pristine Si(100) in the p(2×2) asymmetric-dimer structure, one impact of a neutral 25 eV N atom, normal impact, in-plane distance from the aim point 1.79 Å for outermost-layer Si and 0.84 Å for Si at depth 1.4 Å, sample at 0 K, depths referenced to the topmost host atom, negative outward by r²SCAN molecular dynamics (remark: one trajectory, not a mean) -> projectile depth d(t = 0.5 fs) -2.96 Å, projectile depth d(t = 3.9 fs) -2.33 Å, projectile depth d(t = 7.3 fs) -1.70 Å, projectile depth d(t = 10.6 fs) -1.07 Å, projectile depth d(t = 13.9 fs) -0.44 Å, projectile depth d(t = 17.1 fs) 0.19 Å
trimethylsilylated amorphous SiO2 (2.1 OSiMe3 and 2.1 OH per nm²), one impact of a neutral 50 eV Ar atom, normal incidence, impact parameters 1.65 Å to H (1.5 Å above the surface) and 0.92 Å to O (1.2 Å below), slab at 0 K, depth measured from the topmost host atom, positive inward by r²SCAN molecular dynamics (remark: the slab is thin for this impact; one trajectory, not a mean; a learned potential made the glass) -> projectile depth d(t = 26.2 fs) -0.10 Å, projectile depth d(t = 29.8 fs) 0.37 Å, projectile depth d(t = 73.1 fs) 3.74 Å, projectile depth d(t = 162.6 fs) 6.74 Å, projectile depth d(t = 278.9 fs) 10.26 Å, projectile depth d(t = 393.7 fs) 14.00 Å
β-Si3N4(0001), bare and reconstructed, one impact of a neutral 25 eV N atom, θ = 0°, aim point 0.1 Å from the topmost Si, impact parameter 0.10 Å to an Si 0.6 Å below the top and 1.66 Å to an N at the top, T = 0 K, depth positive below the host's top atom, negative above by r²SCAN molecular dynamics (remark: one trajectory, not a mean) -> projectile depth d(t = 26.6 fs) -1.08 Å, projectile depth d(t = 36.4 fs) -1.67 Å, projectile depth d(t = 45.6 fs) -2.21 Å